transition-state theory on rev-vdW-DF2//r2SCAN+rVV10 predicts that the reaction O-Zr(NEtMe)3* + O3 → O-Zr(NEtMe)2(NMeCHMe-OOOH)* (oxidant's insertion; following O-H* + Zr(NEtMe)4 → O-Zr(NEtMe)3* + HNEtMe; the grafted Zr is bonded to one O and one OH of the surface) on low-cristobalite SiO2(101) with 4.9 single silanol groups per square nanometre (A = 1.63 nm² per surface cell) (remark: not checked against measurements; a higher saddle may lie on the way; a spin crossing wasn't calculated; an electron probably moves on adsorption; its electronic state is in doubt; one determinant describes ozone poorly; the surface has already gained unpaired spins) has a log10 of the rate constant of crossing the barrier in s⁻¹ (from the adsorbed state, 100 °C) of 10.5, a log10 of the rate constant of crossing the barrier in s⁻¹ (from the adsorbed state, 200 °C) of 11.1, a log10 of the rate constant of crossing the barrier in s⁻¹ (from the adsorbed state, 300 °C) of 11.4 and a log10 of the rate constant of crossing the barrier in s⁻¹ (from the adsorbed state, 400 °C) of 11.7.

transition-state theory on rev-vdW-DF2//r2SCAN+rVV10 gives the etch step (*N)2(*NH)Si(OH) + H2O(g) + H2O(g) → (*N)2Si(OH)2···*NH2 + H2O(g) (H2O adding across the Si-N back bond (to *NH), with a second H2O as the proton's relay) on OH/NH-terminated β-Si3N4(0001) (6.0 OH/nm², 6.0 NH/nm²) (simulation cell of 1.50 nm²) (remark: r2SCAN+rVV10 missed its lab check on barriers; a higher saddle may lie on the way; the surface is metastable, as it has a lower form) a log10 of the rate constant of crossing the barrier in s⁻¹ (from the adsorbed state, 25 °C) of -33.7, a log10 of the rate constant of crossing the barrier in s⁻¹ (from the adsorbed state, 250 °C) of -14.3 and a log10 of the rate constant of crossing the barrier in s⁻¹ (from the adsorbed state, 600 °C) of -4.0.